DFT-LDA predicts that a neutral Ge vacancy (V_Ge) in zirconium germanate (ZrGeO4) (I4_1/a) (24 atoms per supercell) (remark: doubtful) has a net spin moment of the cell of 4 μB and a largest spin moment on one atom of 0.649 μB.
r2SCAN meta-GGA gives Zn substituting for B in BaInBO3F2 (P-62c) (1 in 6) a net spin moment of the cell of 1 μB and a largest spin moment on one atom of 0.191 μB.
DFT (PBE) predicts that a neutral Cl vacancy (V_Cl) in Cs4PCl (Pmc2_1) (24 atoms per supercell) has a net spin moment of the cell of 0.978 μB and a largest spin moment on one atom of 0.022 μB.
DFT (PBE) predicts that a Se-on-Cl substitution (Se_Cl) in lithium chloride (LiCl) (P3m1) (1 in every 18 substituted) has a net spin moment of the cell of 0.999 μB and a largest spin moment on one atom of 0.490 μB.
DFT (PBE) predicts that neutral antisite Mg on the Li sublattice (Mg_Li) in MgLiH3 (R3c) (70 atoms per supercell) (remark: doubtful: the moment doesn't fit the electron count, so bands are partly filled on this k-mesh) has a net spin moment of the cell of 0.750 μB and a largest spin moment on one atom of 0.026 μB.
rSCAN gives a neutral Ga vacancy (V_Ga) in GaZnPS (R3m) (28 atoms per supercell) a net spin moment of the cell of 3 μB and a largest spin moment on one atom of 0.301 μB.
r2SCAN meta-GGA predicts that a Sb-on-S substitution (Sb_S) (site 2 of 3) in Zn5CdS3Se3 (P3m1) (1 in every 9 substituted) (remark: doubtful: the moment doesn't fit the electron count, so bands are partly filled on this k-mesh) has a net spin moment of the cell of 0.557 μB and a largest spin moment on one atom of 0.125 μB.
DFT-LDA predicts that a P-on-C substitution (P_C) in 3C-silicon carbide (1 in every 27 substituted) (remark: doubtful) has a net spin moment of the cell of 0.004 μB and a largest spin moment on one atom of 0.000 μB.
DFT (PBE) gives a Bi-on-Ti substitution (Bi_Ti) in ordered Zr0.5Ti0.5O2 (P2_1) (1 in every 4 substituted) (remark: doubtful) a net spin moment of the cell of 0.315 μB and a largest spin moment on one atom of 0.051 μB.
optB88-vdW gives the neutral Mo self-interstitial (Mo_i) in ordered W0.75Mo0.25S2 (P-6m2) (48 atoms per supercell) (remark: doubtful: the moment doesn't fit the electron count, so bands are partly filled on this k-mesh) a net spin moment of the cell of 0.875 μB and a largest spin moment on one atom of 0.279 μB.
r2SCAN meta-GGA gives a neutral Zn vacancy (V_Zn) (site 5 of 5) in Zn5MgO6 (P3m1) (36 atoms per supercell) (remark: doubtful: the moment doesn't fit the electron count, so bands are partly filled on this k-mesh) a net spin moment of the cell of 1.749 μB and a largest spin moment on one atom of 0.350 μB.
rSCAN gives a Zr-on-Sc substitution (Zr_Sc) (site 2 of 2) in AlGaSc2O6 (R3) (1 in every 8 substituted) a net spin moment of the cell of 1 μB and a largest spin moment on one atom of 0.291 μB.
r2SCAN+rVV10 gives a neutral Cd vacancy (V_Cd) (site 4 of 7) in Cd7S5Se2 (R3m) (42 atoms per supercell) (remark: doubtful: the moment doesn't fit the electron count, so bands are partly filled on this k-mesh) a net spin moment of the cell of 1.628 μB and a largest spin moment on one atom of 0.227 μB.
DFT-LDA gives a Ba-on-K substitution (Ba_K) (9-fold site) in HgK4P2 (R-3m) (25% Ba-doped, under +0.8% (0001) epitaxial strain) (remark: doubtful) a net spin moment of the cell of 0.000 μB and a largest spin moment on one atom of 0.000 μB.
DFT (PBEsol) gives a Cd-on-In substitution (Cd_In) in corundum-type indium(III) oxide (R-3c) (1 in every 12 substituted) a net spin moment of the cell of 1 μB and a largest spin moment on one atom of 0.135 μB.
PBE+D3(BJ) predicts that a vanadium-on-Mo substitution (site 1 of 2) in Mo2W2Se5Te3 (P3m1) (1 in every 6 substituted) (remark: doubtful) has a net spin moment of the cell of 0.163 μB and a largest spin moment on one atom of 0.029 μB.
DFT (PBE) gives a neutral Sc vacancy (V_Sc) (site 1 of 2) in GaInSc2O6 (R3) (40 atoms per supercell) a net spin moment of the cell of 2.998 μB and a largest spin moment on one atom of 0.432 μB.
DFT (PBE) predicts that an O-on-P substitution (O_P) in B2PN (P-4m2) (1 in every 8 substituted) has a net spin moment of the cell of 0.999 μB and a largest spin moment on one atom of 0.173 μB.
LAK gives an Y-on-Gd substitution (Y_Gd) in gadolinium metaborate (GdB3O6) (C2/c) (1 in every 4 substituted) a net spin moment of the cell of 21 μB and a largest spin moment on one atom of 6.706 μB.
r2SCAN meta-GGA gives a neutral Al vacancy in a sheet of AlCl3 (32-atom cell) a net spin moment of the cell of 1 μB and a largest spin moment on one atom of 0.399 μB.
r2SCAN meta-GGA predicts that a Sb-on-Sn substitution (Sb_Sn) (8-fold site) in shandite Sn2Co3S2 (25% Sb doping) has a net spin moment of the cell of 5 μB and a largest spin moment on one atom of 1.159 μB.
DFT (PBE) predicts that a neutral As vacancy (site 3 of 5) in In4AlAs5 (Cm) (30-atom cell) (remark: doubtful) has a net spin moment of the cell of 0.233 μB and a largest spin moment on one atom of 0.022 μB.
DFT (PBEsol) gives a neutral Ge vacancy in rutile GeO2 (P42/mnm) (24-atom cell) (remark: doubtful: the moment doesn't fit the electron count, so bands are partly filled on this k-mesh) a net spin moment of the cell of 3.658 μB and a largest spin moment on one atom of 0.495 μB.
DFT-LDA gives Bi substituting for Te (site 3 of 3) in CdZnSeTe (P3m1) (1 in 9) (remark: doubtful: the moment doesn't fit the electron count, so bands are partly filled on this k-mesh) a net spin moment of the cell of 0.537 μB and a largest spin moment on one atom of 0.142 μB.